First-principles data

compound	symmetry	functional	calculated bandgap [eV]
In8NO32V7	Cmm2, #35	r2SCAN	3.1
As2Ba2Sr	P21/c, #14	HSE06	1.5
BiCa2Cs2Sb	P4/nmm, #129	HSE06	2.0
CeO8Th3	R-3m, #166	HSE06	3.5